Computed values

famatinite Cu3SbS4 (I-42m) / r2SCAN / bulk modulus 77 GPa
CaMn2Cu3P3 (Amm2) / r2SCAN / net moment 0.00 μB/atom